DFT results

At the optB88-vdW//rev-vdW-DF2 level, the dissociation of adsorbed BH2 into adsorbed BH and H on Ru(0001) (remark: not checked against measurements) shows a ΔE_rxn (species adsorbed separately) of -0.07 eV.

According to RPBE on r2SCAN geometries, dissolved Co in CuAl2 [I4/mcm] (rich limits set by the pure elements or spontaneous vacancies, ignoring other compounds) (remark: the same calculation in r2SCAN missed its lab check; this route is in doubt) has an equilibrium activation energy Q for diffusion via Al vacancies in the Cu-rich limit, measured from its lowest-energy site of 2.85 eV and an activation energy for Al-vacancy-mediated diffusion at equilibrium under Al-rich conditions, referenced to the most stable site of 3.75 eV.

According to PBE0-D3(BJ)//ωB97X-D3(BJ), the gas-phase dissociation Cu(acac)(PH3) → Cu(PH3) + acac (acac: acetylacetonato) (remark: not checked against measurements) has an energy required to break the bond at T = 0 K of 4.17 eV.

At the HSE06 on r2SCAN+rVV10 geometries level, zinc blende AlN with In on 25% of the cation sites (stress-free, one quasi-random Al36In12N48 cell) (remark: this method missed its lab check) shows a computed Eg (counting any defect levels) of 3.5 eV.

According to r2SCAN on HSE06 geometries, Ir on Si's site in diamond cubic Si [Fd-3m] (charge 0, spin 1/2, about C3v symmetry, nucleus: Ir with 4 Si at 2.31 to 2.34 Å, part of the defect and with the most spin) (remark: transition-metal guests' couplings missed their lab check; the orbital term is left out, and may be large; the isotropic part lacks core polarization; in a test radical the isotropic part was over 25% off the all-electron value) has an axial ¹⁹³Ir hyperfine coupling b (A∥ = a + 2b) of 24.1 MHz.

According to rev-vdW-DF2, an ordered monolayer of the phosphonic acid C18H39O3P (R-PO(OH)2 → RPO3H* + ½ H2, R = octadecyl) on bare Mo(110) substrate (molecules packed at 4.77 per nm², 1 to a cell) (remark: this kind of calculation missed its lab check; such changes were mostly too negative) has a WF shift vs. uncoated substrate of -2.75 eV.

At the DFT-r2SCAN level, the (31-42) twin boundary in WC-type WC (remark: not checked against measurements) shows a grain boundary energy of 3.815 J m-2 and a Vxs/A of 0.18 angstrom.

At the RPBE//rev-vdW-DF2 level, the reaction cyclo[CH(SiCl3)CHCHCHCH]* → cyclo[CH(SiCl2)CHCHCHCH]* + Cl* on Si-terminated NbSi2(10-12) (remark: not checked against measurements) shows a ΔE_rxn (species adsorbed separately) of -0.19 eV.

At the HSE06 ΔSCF on r2SCAN+rVV10 geometries level, a C atom (in C6H15HfN2; bonded to 2 H, N and C) of the adsorbed product of the step O-Hf(NEtMe)3* → O-Hf(NEtMe)(NMeCHMe)* + HNEtMe (earlier: Hf(NEtMe)4 binds at O-H and loses NEtMe as HNEtMe) on SiO2(101) (α-cristobalite, single SiOH: 4.9 nm⁻²) (θ = 0.61 nm⁻²) (remark: not checked against measurements; the product may have lower forms) shows a C 1s BE shift from C with 2 H, N and C as bonded neighbors in TEMAH vapor of -0.04 eV.

At the HSE06 on r2SCAN geometries level, an O atom (of a hydroxyl; neighbours Ga at 1.96 Å (which has 5 O), Zn at 2.21 Å (5 O); H at 0.966 Å; 0.97 Å from the defect) at interstitial H (charge -1; as a hydroxyl; nearest metals Ga at 2.4 Å, Zn at 2.6 Å, In at 2.9 Å, Zn at 3.0 Å and Zn at 3.0 Å) in amorphous oxide with a metal composition of In:Ga:Zn = 1:3:2 (remark: such values missed their lab check; a learned potential made the glass; metals trap two of the electrons, and in HSE06 such forms are almost never as stable as charge +1; includes a lasting rearrangement of the glass; the sign means little, as η is near 1) shows a ¹⁷O QCC (C_Q) of 7.19 MHz and a ηQ of 0.99.

According to r2SCAN+rVV10 on rescaled rev-vdW-DF2 geometries, a layer of atomic O on the Al/Ni-terminated NiAl(110) surface (10.0 O atoms/nm²) (remark: the same calculation in rev-vdW-DF2 missed its lab check on pure metals) has a mean adsorption energy per O atom (O taken from gaseous H2O minus H2, negative if exothermic) of -1.16 eV.

According to DFT-HSE06, HfWSi [No. 62] (r2SCAN cell and atomic positions, with c > a > b) has a Fermi velocity averaged over the Fermi surface of 5.31 ×10⁵ m/s.

According to LAK + defect scattering theory, a silicon-on-tungsten antisite defect in WSi2 (tungsten disilicide) [No. 139] (remark: not checked against measurements; only the initial slope, as a whole at.% may add far less; may not be converged with the cell's size) has a direction-averaged residual resistivity per atomic percent in the dilute limit of 230 μΩ cm per at.%.

At the rev-vdW-DF2 level, an antiparallel bilayer of SnS2 in AbC AcB stacking (sites lettered from the bottom, anions in capitals, doped by two symmetric gates, carriers at 300 K, atoms held fixed, steps are vacuum above minus below, each extrapolated to the plane midway between the outermost atoms) (remark: the same calculation in r2SCAN+rVV10 missed its lab check) shows a potential step at an electron density of 3×10¹³ cm⁻² of -19.9 mV.

According to HSE06 on r2SCAN geometries, an In atom (bonded to 5 O; 2.72 Å from the defect) at interstitial H (charge +1; as a hydroxyl; nearest metals Ga at 2.5 Å, In at 2.7 Å, Zn at 3.0 Å, In at 3.2 Å and Ga at 3.6 Å) in amorphous InGaZnO4 (cooled at 270 K/ps) (remark: such values missed their lab check, which had only other elements; a learned potential made the glass) has a ¹¹⁵In nuclear quadrupole coupling constant (C_Q) of -233 MHz.

According to DFT-r2SCAN, an O atom (of a hydroxyl; neighbours Ga at 1.86 Å (which has 5 O), Zn at 2.17 Å (4 O), Zn at 2.28 Å (4 O); H at 0.993 Å; 0.99 Å from the defect) at interstitial H (charge -1; as a hydroxyl; nearest metals Ga at 2.4 Å, Zn at 2.5 Å, Zn at 2.5 Å, Zn at 2.6 Å and Zn at 3.0 Å) in amorphous ternary oxide containing gallium and zinc in a mole ratio of 1 to 2 (remark: not checked against measurements; a learned potential made the glass; it may ionize in a larger cell; metals trap two of the electrons, and in HSE06 such forms are almost never as stable as charge +1; without the cell's charged background, about 0.2 eV higher per unit of positive charge; with the core hole its sign may differ) has an O 1s binding energy shift without final-state effects, relative to the O average in the defect-free film of -0.16 eV and an initial-state contribution to the O 1s binding energy shift, referenced to the same atom with no defect present of 0.02 eV.

At the optB88-vdW//r2SCAN+rVV10 level, the reaction HfCl4 → HfCl3* + Cl* at a full inhibitor layer of butanal (bound by butanal → C4H7O* + ½ H2; 5.6 per nm²) on clean TiN(100) surface (surface cell area 1.78 nm²) (remark: not checked against measurements; an unconfirmed saddle; other bonds change too) shows a transition-state level, with the zero of energy at the separated reactants of -0.53 eV, an activation barrier from the adsorbed state of 0.05 eV and a change in transition-state energy due to the inhibitor (inhibited − uninhibited, most favorable site on each) of 1.31 eV.

At the optB88-vdW//rev-vdW-DF2 level, the reaction H2* → 2 H* on Si-terminated TaSi2(10-12) (remark: not checked against measurements) shows a ΔE_rxn (species adsorbed separately) of -0.58 eV.

At the r2SCAN+rVV10 level, the reaction Si(OH)(OtBu)3 → C12H27O4Si* + H* (by C-H scission; Si(OH)(OtBu)3 = tris(tert-butoxy)(hydroxy)silane) on clean tungsten (110) surface (surface cell area 1.13 nm²) (remark: this method missed its lab check on barriers; crowded by its periodic images) shows a transition-state level, with the zero of energy at the separated reactants of -1.57 eV.

At the DFT-HSE06 level, Cu on Ga's site in wurtzite GaN [P63mc] (charge +1, spin 3/2, about C3v symmetry, nucleus: Cu with 4 N at 1.96 Å, part of the defect and with the most spin) (remark: transition-metal guests' couplings missed their lab check; much of the isotropic part may be the PAW potential's error; the orbital term is left out, and may be large) shows a smallest-magnitude principal value of the ⁶³Cu hyperfine tensor of -260 MHz, a principal value of A(⁶³Cu) with the second-largest magnitude of -267 MHz, a ⁶³Cu hyperfine A-tensor eigenvalue with the largest absolute value of -267 MHz and an A_iso^core(⁶³Cu) of -73.4 MHz.

At the DFT-r2SCAN level, Al at the coincidence interface of Cu(111) with Ti(0001) (one solute atom per 0.66 nm², matched at 4:3 surface cells, rotated by 30°, Ti strained by -0.6% and -0.6%) (remark: not checked against measurements; an idealized interface, with no sites tried inside the Ti) shows a segregation energy at the most stable site, relative to a substitutional site in bulk Cu (negative = favorable segregation) of -0.02 eV.

At the rev-vdW-DF2//r2SCAN+rVV10 level, SiMe3(NHSiMe3) adsorbed on amorphous HfO2 with 6.7 OH per nm² (molecular adsorption, coverage 0.84 nm⁻²) (remark: not checked against measurements; one small patch, and a learned potential made the glass) shows a ΔE_ads (negative means binding) of -0.93 eV.

According to PBE0-D3(BJ)/SMD//B3LYP-D4, Si–O bond cleavage by HCl in the low-k organosilicate cluster model Si(CH3)3-OSiH3 in aqueous solution (3 extra explicit H2O, [preassociated etchant] = 1 M, direct route, no adduct) (remark: this method missed its lab check) has a maximum Gibbs energy rise from the reactants or any minimum to a later transition state at 25 °C of 95.3 kJ/mol and a log10 of the per-bond transition state theory rate in s⁻¹ at 25 °C with 1 M preformed etchant complex of -3.9.

According to LAK on r2SCAN geometries, Sb-doped ZnO (P63mc, 6.25% of Zn sites substituted, 2.6×10²¹ cm⁻³) (periodic array of neutral dopants, at the undoped r2SCAN lattice, site symmetry 1, no spin-orbit coupling) (remark: not checked against measurements; another form is close in energy, and other methods may prefer it) has an rms electron–impurity matrix element times supercell volume at momentum transfer 0.60 Å⁻¹, 1.05 eV from the band edge of 190 eV Å³.

At the rev-vdW-DF2 on r2SCAN+rVV10 geometries level, one Ru atom on free-standing monolayer 1H-WS2 with two S vacancies, one in each face and as close as they can be (remark: the same calculation in r2SCAN+rVV10 missed its lab check) shows an adsorption energy at the most stable site, relative to the isolated atom (positive = bound) of 4.79 eV and a relative energy of the deepest site (zero: adatom on pristine sheet) of -1.91 eV.

According to r2SCAN on r2SCAN+rVV10 geometries, a C atom (bonded to H and 2 C, and to Co of the surface; C-C 1.43 to 1.44 Å, C-surface Co 2.39 Å) of intact adsorbed aniline on adsorbate-free Co(0001) (θ = 1.19 nm⁻²) has a Bader atomic charge q(C) in the electronic ground state of -0.20 e, a Q_Bader of C (final state, incl. core-hole charge) of -1.23 e and an increase in the adsorbate's Bader electron population with the core hole (an overestimate of the charge transfer) of 0.86.

According to r2SCAN on HSE06 geometries, a nitrogen-on-silicon antisite defect in β-silicon nitride (charge +2, spin 1/2, about Cs symmetry, nucleus: Si with 4 N at 1.72 to 1.73 Å, 1.72 Å from the atom with the most spin, the lower in isotropic coupling's size of 2 such) has a site spin magnetisation (Voronoi-cell integration) of 0.008 electrons.

At the DFT-HSE06 level, interstitial Cl in a metal/insulator/metal stack of amorphous SiO2 between Mo(110) electrodes, with 1.8 more O per nm² (1.9 Å from the terminating plane of the electrode at interface 1, density per area 8.9×10¹³ cm⁻²) (remark: one site in one model; not checked against measurements) shows an E_f at the electrode's EF (Cl2 molecule reference) of -2.74 eV.

According to r2SCAN-D4//PBE0-D3(BJ), the gas-phase reaction GeF4(C2H4) → GeF4 + C2H4 (remark: not checked against measurements; a ligand is only loosely held) has a BDE at 298 K of 11.1 kJ/mol.

At the rev-vdW-DF2 on r2SCAN+rVV10 geometries level, the reaction Si-C + H2O → Si-OH + H-C of one molecule with one Si-C bond in a-SiC:H with 42 at.% H (modeled as Si40C44H60) (for one 1.9 Å bond chosen for a low-energy transition state, attacked Si bonded to 4 C, leaving C bonded to 4 Si at 86°, 121° and 122° to that bond) (remark: the same calculation in r2SCAN+rVV10 missed its lab check on reaction energies; the glass is a bond-switching model) shows a ΔEr with respect to the isolated gas molecule and the empty glass host (exothermic if < 0) of 0.86 eV.

According to a collision-limit estimate on ωB97M(2)//PBE0-D3(BJ), the gas-phase reaction SnI2 → SnI + I (remark: not checked against measurements; spin-orbit coupling is treated only roughly) has an upper limit of log10 k∞ (k∞ in s⁻¹) at 200 °C of -12.4, an upper limit of log10 k∞ (k∞ in s⁻¹) at 300 °C of -7.5 and an upper limit of log10 k∞ (k∞ in s⁻¹) at 400 °C of -4.1.

According to scalar-relativistic LDA, a single gas-phase pair of neutral Cl and Bi atoms (lowest-lying state found, unrestricted orbitals) (remark: unlike r2SCAN's) has a net number of unpaired spins at a separation of 0.5 Å of 2.